When Ag2SnSbSe4 (P2/m) is calculated with v2-sregTM, the average DOS within approximately ±0.2 eV of the Fermi level is 0.218 states/eV per atom.

We ran DFT-PBEsol on CoGa2Ni (P4/mmm) (ordered P4/mmm structure with 11% unlike-atom pairs) and found that its formation energy from the elements is -0.37 eV atom⁻¹.